Calculated properties

Compound, Space group, Case, Theory, Remark, Result
Y/Nb co-doped orthorhombic Pbcn HfO2 with 12.5% Y and 12.5% Nb on the cation sites, -, "stress-free, one quasi-random Hf24Y4Nb4O64 cell", r2SCAN+rVV10, -, effective coordination number of O 2.8; mean bond length around O 2.074 Å
hexagonal Zr4Al3, P6/mmm, "V_Zr, the 2e Zr site", PBEsol + defect scattering theory, not checked against measurements, "average residual resistivity per at.% over crystal directions, dilute limit 33.9 μΩ cm per at.%"
nitrogen occupying one selenium site in a single layer of 2H-WSe2 in vacuum with both in-plane lattice constants expanded by 4%, -, -, rev-vdW-DF2, -, stable charge state at midgap Fermi level 0.00 e
otherwise Cl-covered Si(001)-2×1, -, "reaction Si2H6(g) → SiH3* + SiH3* (dissociative adsorption) at the two atoms of one dimer (bare Si and bare Si), 2.36 nm² cell", transition-state theory on HSE06-D3(BJ)//r2SCAN+rVV10, r2SCAN+rVV10 missed its lab check on barriers, "log10 of the reaction rate per free site in s⁻¹ from the gas at 1 Torr and 400 °C 4.1; log10 of the reaction rate per free site in s⁻¹ from the gas at 1 Torr and 600 °C 3.6; log10 of the reaction rate per free site in s⁻¹ from the gas at 1 Torr and 800 °C 3.3; log10 of the reaction rate per free site in s⁻¹ from the gas at 1 Torr and 1000 °C 3.1; lg(k/s⁻¹), adsorbed state → TS, at 400 °C 9.0; lg(k/s⁻¹), adsorbed state → TS, at 600 °C 9.7"